| Crystal | Space group | Method | Result |
|---|---|---|---|
| triclinic mercuric tellurite | P-1 | a photovoltaic cell's simulation (drift-diffusion, with HSE06's gap and AMSET on r²SCAN's bands) | solar-to-electric conversion efficiency 0.134 %; fill factor under solar illumination 84 %; short-circuit responsivity under the solar spectrum 1 mA/W; open-circuit voltage under solar illumination 2.48 V |
| KLi2YI6 | R3 | diffusion Monte Carlo on cohesion (with LDA's fixed nodes) | diffusion Monte Carlo cohesive energy 3.20 eV atom⁻¹ |